crystal, symmetry, case, functional, remark, result
"methylated amorphous SiO2 (a model of SiOCH), with 2.8 Si-CH3 and 1.4 OH per nm²", -, "FC6H4NH2 adsorbed, 1.45 nm² cell", ωB97M-V//r2SCAN+rVV10, not checked against measurements; one patch of a glass that a learned potential made; the slab may have a lower form, molecular ΔE_ads (negative for binding) -0.99 eV
zinc oxide (ZnO), "P6₃mc, no. 186", "prism-plane stacking fault with (112̄0) fault plane, 1/2[11̄01] shift, periodic faults 31 Å apart", TASK on r2SCAN geometries, not checked against measurements; a shift away from the gap comes only from the repetition, theoretical BGN -0.005 eV; valence band maximum relative to that of the perfect crystal 0.016 eV; ΔE_c relative to the perfect crystal (positive = higher in energy) 0.021 eV
the reaction CH3NHCH* → CH3NHC* + H* on Ru(0001), -, -, harmonic transition-state theory on optB88-vdW//rev-vdW-DF2, the same calculation in rev-vdW-DF2 missed its lab check on barriers, "log10 of the forward rate constant in s⁻¹ at 200 °C 12.3; log10 of the forward rate constant in s⁻¹ at 300 °C 12.5; log10 of the forward rate constant in s⁻¹ at 400 °C 12.6; log10 of the reverse rate constant in s⁻¹ at 300 °C, per site at unit coverages 6.6"
the gas-phase dissociation W(OH)4 → W(OH)3 + OH, -, -, CCSD(T)//ωB97X-D3(BJ), not checked against measurements; a ground state's spin is unsure, dissociation energy at 0 K 4.42 eV
dissociation of C₂H₅* into CH₃* and CH₂* on Mo/N-terminated β-Mo₂N(001), -, -, r2SCAN+rVV10//rev-vdW-DF2, the same calculation in rev-vdW-DF2 missed its lab check, "E_TS − E_IS, with the adsorbed reactant as initial state 1.25 eV"
180° ferroelectric domain wall lying in the (314̄0) plane of wurtzite ZnSe, -, "IDB* domain wall, kink-to-kink distance 3½ cells, elementary step carried by the kinks already present", DFT-PBEsol, not checked against measurements, "domain wall formation energy (DWE) 151.1 mJ/m²; energy barrier for domain-wall motion by one step, per unit area 61.8 mJ/m²; polarization change across the domain wall 116.8 μC/cm²"
silicon (Si), -, "In_Si-Al_Si pair, charge -1, spin 1/2, about C3v symmetry, nucleus: In with 3 Si at 2.52 Å and 1 Al at 2.71 Å, part of the defect, 2.71 Å from the atom with the most spin", PBEsol on HSE06 geometries, -, spin density integrated over the atom's Voronoi cell 0.208 electrons
a-In₂O₃ with interstitial O, -, "at a site where it relaxes in charge state 0 to a peroxide ion, with O–In bonds of 2.23, 2.31 and 2.49 Å on one O and 2.16 and 2.43 Å on the other", DD-PBE0, "a learned potential made the glass; not checked against measurements, and a related check on crystals missed; a single hole may be bound too weakly; one site in one model", charge-state transition level (-/0) under the CBM 0.37 eV; charge-state transition level (2-/-) under the CBM 1.03 eV; charge-state transition level (-/0) referenced to the VBM 2.18 eV; charge-state transition level (2-/-) referenced to the VBM 1.52 eV
Σ15 (5-12)[11-2] symmetric tilt grain boundary in L12 Al3Sc, -, -, DFT-PBEsol, not checked against measurements, grain boundary energy 1.020 J m-2
BaRhGe₃, "I4mm, no. 107", crystal structure from r2SCAN, r2SCAN + Boltzmann transport with a constant mean free path, "this method missed its lab check; a component's sign depends on the scattering that is assumed; the bands' parts of the mean Hall coefficient nearly cancel, so unequal scattering could change even its sign", "295 K ordinary Hall coeff. (low field, B along a, − for electrons, + for holes) -0.890 ×10⁻¹⁰ m³/C; ordinary Hall coefficient R_0 in the low-field limit (T = 295 K, H ∥ c, negative for electrons) 2.40 ×10⁻¹⁰ m³/C; direction-averaged ordinary low-field Hall coefficient R_H at 295 K (negative for electrons) 0.206 ×10⁻¹⁰ m³/C"
amorphous InGaZnO4 (cooled at 3 K/ps), -, "Ga atom (neighbours O at 1.82, 1.83 and 1.89 Å; H at 1.63 Å; nearest metal Ga at 3.11 Å; 1.63 Å from the defect) at an O vacancy holding one H (charge +1; as H on metal; the missing O was bonded to 1 Ga and 3 Zn; nearest metals Ga at 1.8 Å, Zn at 1.9 Å, Zn at 2.9 Å, Zn at 3.1 Å and Ga at 3.3 Å)", LAK on r2SCAN geometries, such values missed their lab check; a learned potential made the glass; includes a lasting rearrangement of the glass, C_Q(⁷¹Ga) 14.0 MHz; EFG asymmetry parameter η 0.77
Si–O bond scission by H₃PO₄ in water for the SiH₂(OH)–OSiH₃ cluster model of hydrogen silsesquioxane (HSQ), -, "3 additional explicit H₂O, etchant at 1 mol L⁻¹, associative reaction path", r2SCAN-D4/SMD//B3LYP-D4, this method missed its lab check; the change with temperature is unreliable, log10 of the reaction rate per bond in 1/s from the Eyring equation at 80 °C with 1 M etchant 2.3; log10 of the reaction rate per bond in 1/s from the Eyring equation at 160 °C with 1 M etchant 2.3
electron-induced loss of a singly charged chlorine cation from gas-phase MgCl(OH) leaving neutral Mg(OH) and 2 free electrons, -, -, B2GP-PLYP-D3(BJ)//ωB97X-D3(BJ), not checked against measurements, thermochemical threshold at 0 K 17.61 eV
Ru(CH3C(CH2)C(CH2)CH2) adsorbed on Ru/Si-terminated CsCl-type RuSi(110), -, -, optB88-vdW//rev-vdW-DF2, the same calculation in rev-vdW-DF2 missed its lab check, "formation energy relative to Ru(s), CH₄(g) and H₂(g) 5.61 eV"
amorphous Ga-Zn oxide (Ga:Zn = 1:5), -, "Zn atom (neighbours O at 1.89, 1.97 and 2.04 Å; nearest metal Ga at 2.61 Å; 2.54 Å from the defect) at an O vacancy holding one H (charge 0; as H on metal; the missing O was bonded to 2 Ga and 1 Zn; nearest metals Ga at 1.9 Å, Ga at 2.0 Å, Ga at 2.5 Å, Zn at 2.5 Å and Zn at 3.1 Å)", DFT (r2SCAN), not checked against measurements; a learned potential made the glass; the isotropic part lacks core polarization; this form is never the stable one in HSE06, ⁶⁷Zn isotropic hyperfine parameter A_iso 105 MHz; smallest-magnitude principal value of the ⁶⁷Zn hyperfine tensor 92.0 MHz; intermediate-magnitude ⁶⁷Zn A-tensor principal component 106 MHz; ⁶⁷Zn HFC tensor principal value of greatest magnitude 116 MHz
gas-phase reaction Li(allyl) → Li + allyl, -, -, ωB97M(2)//PBE0-D3(BJ), not checked against measurements, bond dissociation energy at 298 K (as an enthalpy) 210.9 kJ/mol
tantalum hemicarbide (Ta₂C), "P3̄m1, no. 164", "migration of the hydrogen interstitial, at the highest-energy saddle point for 3D diffusion, H coordinated by 1 C", DFT (r2SCAN), "rough, from a coarse k-mesh", Ω_rel 3.2 Å³
short-circuited W(110)/Hf₀.₅Zr₀.₅O₂(001)/W(110) capacitor with a polar Pca2_1 film, -, "8 cation planes thick, ordered alloy, bcc W strained to fit the film, abrupt single-domain model, polarization counted from cubic fluorite, with Ti in place of all the outermost cations at its top interface, at the bottom electrode", PBEsol with a finer k-mesh on r2SCAN+rVV10 geometries, the same calculation in r2SCAN+rVV10 missed its lab check; includes any change in the interface's bonding, change in the interfacial barrier E_C − E_F on ferroelectric switching (P away from minus toward the electrode) -0.24 eV
the aqueous cleavage of the P-O bond of PO(OH)2-OSi(OH)3 (a cluster model of phosphosilicate glass) by HF, -, "3 further explicit waters, etchant at 1 mol/L, associative path", LC-ωPBE-D3(BJ)/SMD//B3LYP-D4, this method missed its lab check, "ΔG of the reactant complex vs. separated reactants (25 °C) -4.9 kJ/mol; relative Gibbs energy of TS1 (P-F bond forming and H transfer, 25 °C, separated reactants taken as zero) 79.7 kJ/mol; ΔG(INT) vs. separated reactants (adduct, 25 °C) 57.8 kJ/mol; Gibbs free energy ΔG at 25 °C of the second transition state, involving cleavage of the P–O bond and 2 hydrogen transfers, referenced to infinitely separated reactants 107.9 kJ/mol; Gibbs free energy change from the separated reactants to the product complex at 25 °C 7.8 kJ/mol"
β-Si3N4(0001) with 6.0 NH2 and 6.0 NH per nm², -, "reaction N-H* + SiH4 → N-SiH3* + H2 (first ligand exchange), 1.50 nm² cell", transition-state theory on ωB97M-V//r2SCAN+rVV10 with a CCSD(T) cluster correction, r2SCAN+rVV10 missed its lab check on barriers, "log₁₀ of the rate of crossing the barrier from the gas, per free site, in s⁻¹, at p = 1 Torr and T = 100 °C -16.0; log₁₀ of the rate of crossing the barrier from the gas, per free site, in s⁻¹, at p = 1 Torr and T = 200 °C -12.1; log₁₀ of the rate of crossing the barrier from the gas, per free site, in s⁻¹, at p = 1 Torr and T = 300 °C -9.6; log₁₀ of the rate of crossing the barrier from the gas, per free site, in s⁻¹, at p = 1 Torr and T = 400 °C -7.8; common logarithm of the rate constant in s⁻¹ for the adsorbed reactant to cross the barrier at 100 °C -9.5; common logarithm of the rate constant in s⁻¹ for the adsorbed reactant to cross the barrier at 200 °C -5.1"
[OsO₄](aq) + H₂O ⇌ [OsO₄(OH)]⁻(aq) + H⁺(aq), -, -, ωB97M-V/SMD//B3LYP-D4 with 12 explicit outer waters, this method missed its lab check; the method's mean absolute error on like measurements is 1.6 log units; a relaxation didn't converge, "pKa (25 °C) 12.8; standard free energy of reaction (ΔG°_r, 25 °C) 72.8 kJ/mol"
HfSiO4, I41/amd, "Si on Hf's site, charge +1, spin 1/2, about C1 symmetry, nucleus: O with 2 Si at 1.69 to 1.79 Å and 1 Hf at 2.52 Å, 2.64 Å from the atom with the most spin", hybrid DFT (HSE06), "a lower, rearranged state exists", ¹⁷O Fermi contact term -8.67 MHz; ¹⁷O axial hyperfine parameter b with A∥ = a + 2b -4.64 MHz; e²qQ/h for ¹⁷O -6.38 MHz; EFG asymmetry parameter η 0.86; spin density integrated over the atom's Voronoi cell 0.024 electrons; local s-channel spin population (PAW-sphere projection) 0.001 electrons
a-HfO₂ with an OH site density of 6.7 sites/nm², -, "reaction [CH3O3S]* + Hf(NMe2)4 → NMe2* + [CH3O3S]Hf(NMe2)3* (Hf(NMe2)4 = tetrakis(dimethylamido)hafnium) at a full inhibitor layer of methanesulfonic acid (bound by MeSO3H + OH* → CH3SO3* + H2O; 4.2 per nm²), less one molecule per cell,, 10 Pa gas pressure, 1.19 nm² cell", transition-state theory on HSE06-D3(BJ)//r2SCAN+rVV10, "not checked against measurements; from a constrained structure, not a true saddle; one patch of a glass that a learned potential made; the reference layer relaxed to a lower form; with estimated vibrations", log10 of the forward rate constant from the adsorbed state (s⁻¹) at 250 °C -1.5
"Zn–O scission by OH⁻(aq) in a cluster model of In, Ga, Zn or Sn oxide such as IGZO or ITO (Zn(OH)(H₂O)₂–OIn(OH)₂(H₂O))", -, hydrolysis in 1 M etchant with 3 extra explicit solvent waters, ωB97M-V/SMD//B3LYP-D4, "this method missed its lab check; the metal has fewer neighbors than in many solids, so may react far more easily than its film; the metal may hold too few waters; ωB97M-V's barriers on metals are below measured ones; forms with a further bridge, which can be much lower, were left out", ΔG‡ component at 25 °C from the electronic energy in vacuum 60.5 kJ/mol; continuum solvation component of the Gibbs free energy barrier at 25 °C -10.9 kJ/mol; ZPE correction to the activation free energy at 25 °C -1.4 kJ/mol; thermal enthalpy term in the activation free energy at 25 °C -0.4 kJ/mol; entropic contribution (−TΔS‡) to the Gibbs free energy of activation at 25 °C 0.0 kJ/mol